| compound | space group | case | method | result |
|---|---|---|---|---|
| AgBS2 | Cc | at 4 GPa | PBEsol | lowest optical phonon at the zone centre (negative if imaginary) 55.00 cm⁻¹ |
| Li3NbO4 (trilithium niobate) | I4/mmm | +1.5% biaxial strain parallel to (110) | r2SCAN+D3(BJ)-ATM | lowest optical phonon at the zone centre (negative if imaginary) -159.6 cm⁻¹; mean electronic relative permittivity 4.502; long-wavelength refractive index (mean over directions) 2.122 |